Computed values

cubic perovskite strontium metasilicate, Nb atom occupying a Si lattice site, 1 out of 8 by PBEsol+DMFT -> largest lasting moment of a d shell in the paramagnet 0.900 μB, largest instantaneous moment of a d shell 1.502 μB
ordered Mg0.5Zn1.5LaAl2 [P-4m2], neutral Zn self-interstitial, 30-atom supercell, referenced to the pure elements by LDA (remark: doubtful: it includes the strain energy of another functional's geometry) -> defect formation energy 1.14 eV
KTeOF3 [P21], Sb substituting for Te, 1 in 4 by r²SCAN -> net spin moment of the cell 1 μB, largest spin moment on one atom 0.202 μB
Pt3Au2 [R-3m] by EAM (force field) -> elastic constant C44 40.35 GPa, Poisson's ratio (Hill average) 0.396, longitudinal speed of sound in a polycrystal 3.507 km/s, transverse speed of sound in a polycrystal 1.453 km/s, elastic Debye temperature 191.6 K
BaPd2Al [R-3m], neutral Pd-on-Al antisite, 52-atom cell, from the pure elements by GGA-PBEsol -> defect formation energy 0.99 eV
RbTlI2(10-10) surface [R-3m], 8.7-Å-thick slab by optB88-vdW -> ionization energy 5.08 eV
Mo2S3Te [P2/m] by rVV10 -> computed smallest direct gap 1.113 eV
Pd2AuBi [Fm-3m], Pb atom occupying a Bi lattice site, 1 out of 8 by r²SCAN -> lattice constant a 6.628 Å, mean distance from the doped site to its 8 nearest neighbours 2.870 Å, change in volume per atom -0.142 %
LiVSe2(11-20) surface [R3m], 6.7-Å-thick slab by HSE -> mean distance to the nearest neighbour 2.430 Å, distance between the film's outermost nuclei 5.513 Å, shortest distance between two atoms 2.246 Å
ordered W0.75Mo0.25Se2 [P-6m2], Sb atom occupying a Se lattice site (site 4 of 4), 1 out of 24 by r2SCAN+D3(BJ) -> computed widest gap near the Fermi level 0.743 eV, computed gap between filled and empty levels 0.000 eV
MnPd2O6 [P-31m], sheet, 1 layer by PBEsol+SOC -> ionization energy 7.57 eV
MgHf2Ni4Al(10-10) surface [P-3m1], 10.7-Å-thick slab by LDA (remark: doubtful: it includes the strain energy of another functional's geometry) -> surface energy 2.84 J/m2